Computed values

PET-MAD-S 1.6 (machine-learned potential) run on ordered AlP0.5Sb0.5 [Pm, monoclinic] finished: E_form = -0.4 eV/atom
PBE+D3 run on BeGeAsP [I212121, orthorhombic] finished: E_form = -0.2 eV/atom
DFT (PBEsol) run on SnGeO4 [Pmn21], (100) surface, 9.2 Å film finished: E_vac − E_CBM = 6.2 eV
AM05 run on Pb6Zn2Se3Te5 [Amm2] finished: E_form = -0.3 eV/atom